DFT results

[r²SCAN] Li3MoO3F3 (space group R3), +2% biaxial strain in the (0001) plane (remark: without LO-TO splitting): ω_max(Γ) = 927 cm⁻¹
[HSE] Sb3 Se2 (space group No. 166), on the lattice of Sb3Te2 (remark: doubtful: a control may not isolate what it is meant to, or may not be quite as described; without LO-TO splitting): ω_max(Γ) = 184 cm⁻¹